First-principles data

Calculations on a surface Zr atom (bonded to 6 O, and to 2 Br of the adsorbate; 1.3 Å below the adsorbate-free surface's top heavy atom) beside reacted Br2 (split into Br (on Zr) and Br (on O and Zr)) on bare monoclinic-phase ZrO2 (-111) substrate (coverage 0.75 per nm²) with PBEsol ΔSCF on r2SCAN+rVV10 geometries (remark: its lab check passed, but had no case like this; other products may be lower; less sure for a transition metal in a compound) yield a binding energy offset of the zirconium 3d5/2 photoemission peak from the substrate's own peak of 0.01 eV.
With RPBE ΔSCF on r2SCAN+rVV10 geometries, we obtain for a Zr atom (in C9H24N3Zr; bonded to 3 N, and to N of the surface) of the adsorbed product of the step Zr(NEtMe)4 → Zr(NEtMe)3* + NEtMe* on clean TiN(100) (coverage 0.86 per nm²) (remark: not checked against measurements; the product may have lower forms; less sure for a transition metal in a compound) a core-level Zr 3d5/2 binding-energy shift (relative to Zr bonded to 4 N in gaseous Zr(NEtMe)4, after adding the adsorbate-free surface's work function) of -2.29 eV.
With HSE06 ΔSCF on r2SCAN+rVV10 geometries, we obtain for a Zr atom (in C9H17N2Zr; bonded to 2 N and 5 C, and to 2 O of the surface) of the adsorbed product of the step O-H* + ZrCp(NMe2)3 → O-Zr(C5H5)(NMe2)2* + HNMe2 on amorphous HfO2 with 6.7 OH per nm² (coverage 0.84 per nm²) (remark: not checked against measurements; one small patch, and a learned potential made the glass; the product may have lower forms; less sure for a transition metal in a compound) a ΔE_B(Zr 3d5/2) referenced to Zr bonded to 3 N and 5 C in gas-phase CpZr(NMe2)3 of 0.03 eV.
Calculations on a Zr atom (bonded to 4 Cl, and to 3 O of the surface) of intact adsorbed ZrCl4 on hydroxylated MgO(111) (13.1 bridging OH/nm²) (coverage 1.09 per nm²) with PBEsol ΔSCF on r2SCAN+rVV10 geometries (remark: not checked against measurements; less sure for a transition metal in a compound) yield a Zr 3d5/2 binding energy shift relative to Zr bonded to 4 Cl in gas-phase ZrCl4 of -4.35 eV.